Simulation summary

PBEsol gives NaTlO2 [R-3m, No. 166] a calculated widest gap near the Fermi level of 0.642 eV and a calculated gap between filled and empty levels of 0.642 eV.
PBE gives LaYAl2O6 [R32, No. 155] (remark: doubtful) a hole mass (harmonic mean over directions) of 1.006 m_e.
WC predicts that SnSi2Ge3(11-20) surface [P3m1, No. 156] (8.0 Å film with H-terminated surfaces) has an ionization energy of 4.40 eV.
EAM (force field) gives Ag(10-11) surface [R-3m, No. 166] (slab thickness = 7.4 Å) a surface energy of 0.65 J/m². As measured, Ag (Fm-3m) has a mean surface energy of 1.14 J/m² (crystal-vapour).
PBE+U gives a neutral missing Ti atom (VTi) in ordered Sr0.5Ca0.5TiO3 [I-42m, No. 121] (40-atom supercell) (remark: doubtful: the moment doesn't fit the electron count, so bands are partly filled on this k-mesh) a net spin moment of the cell of 2.76 μB and a largest spin moment on one atom of 0.350 μB.
PBE0@PBE predicts that Na9Sb2P [Immm] has a calculated band gap of 1.65 eV.
PBE gives F substituting for O (FO) (next to 1 Ga and 3 Zn) in InGaZnO4 [R3m, No. 160] (6.25% F substitution) a lattice constant a of 3.373 Å, a lattice constant c of 26.54 Å, a mean distance from the doped site to its 4 nearest neighbours of 2.214 Å and a change in volume per atom of 2.258 %.
HSE06@PBE predicts that zinc blende Si0.5Ge0.5(110) surface (9.8 Å film with H-terminated surfaces) has a calculated smallest direct gap of 1.669 eV.